Computed values

## monoclinic Sr2MnTeO6 (P2_1/c)
r2SCAN+U results
theoretical density: 5.78 g/cm³
formation energy with respect to competing phases: -39 meV atom⁻¹

## rhombohedral Ba11Te3Se6F4 (R-3m)
r2SCAN+rVV10 results
theoretical density: 5.04 g/cm³
formation energy with respect to competing phases: 39 meV atom⁻¹
E_coh: 4.89 eV atom⁻¹

## vacancy-ordered double perovskite Cs2SnCl6
r2SCAN+rVV10 results
theoretical density: 3.65 g/cm³
formation energy with respect to competing phases: -95 meV atom⁻¹
E_coh: 3.32 eV atom⁻¹

## rhombohedral GdCuO2 (R-3m)
r2SCAN meta-GGA results
theoretical density: 6.56 g/cm³
formation energy with respect to competing phases: 21 meV atom⁻¹
E_coh: 5.90 eV atom⁻¹

## monoclinic PbSbF9 (C2/c)
optB86b-vdW results
theoretical density: 5.22 g/cm³
formation energy with respect to competing phases: 20 meV atom⁻¹

## tetragonal ZrPdAu (P4/mmm)
r2SCAN+rVV10 results
theoretical density: 12.32 g/cm³
E_coh: 5.48 eV atom⁻¹
N(E_F): 0.432 per eV per atom

## monoclinic K4NO4(NO3) (Cm)
r2SCAN meta-GGA results
theoretical density: 2.45 g/cm³
formation energy with respect to competing phases: 34 meV atom⁻¹
E_coh: 3.61 eV atom⁻¹

## monoclinic Ca5ZnO6 (C2/m)
r2SCAN meta-GGA results
theoretical density: 3.83 g/cm³
formation energy with respect to competing phases: 58 meV atom⁻¹
E_coh: 5.31 eV atom⁻¹